Simulation summary

WC gives LaNiBi (F-43m) a hole mass (harmonic mean over directions) of 0.154 m_e. HLE16 gives BaZrSb2O8 (P-3m1) (remark: doubtful) a hole mass (harmonic mean over directions) of 3.666 m_e. PBEsol+D3(BJ) gives ordered LiInTe0.5Se1.5 (C2) a hole mass (harmonic mean over directions) of 0.403 m_e. DFT-PBEsol gives NaBe4As3 (R-3m) a hole mass (harmonic mean over directions) of 0.317 m_e, a shear modulus (Hill average) of 41.62 GPa, a Young's modulus (Hill average) of 101.7 GPa, an elastic constant C11 of 156.1 GPa and an elastic constant C12 of 39.06 GPa. DFT (LDA) predicts that K2AgIrCl6 (P-3m1) has a hole mass (harmonic mean over directions) of 1.914 m_e. DFT-r2SCAN predicts that Ba2SrHf3O9 (P-3m1) has a hole mass (harmonic mean over directions) of 1.229 m_e. DFT-PBEsol gives Ba2ScVO6 (Fm-3m) (remark: doubtful: two programs disagree under PBEsol) a hole mass (harmonic mean over directions) of 1.415 m_e. DFT-r2SCAN gives Ca2Zn5O7 (R3m) a hole mass (harmonic mean over directions) of 1.007 m_e. vdW-DF2 predicts that ordered Cs1.5Rb0.5CuP (Pm) has a hole mass (harmonic mean over directions) of 0.965 m_e. DFT-r2SCAN gives Ba2GaNbO6 (Fm-3m) (remark: doubtful) a hole mass (harmonic mean over directions) of 1.320 m_e. DFT-PBEsol predicts that ordered Cs0.5Rb0.5Li2P (Pmm2) (remark: doubtful) has a hole mass (harmonic mean over directions) of 0.505 m_e. DFT-HSE06 gives AgAsO2 (P21/m) (remark: doubtful) a hole mass (harmonic mean over directions) of 2.051 m_e.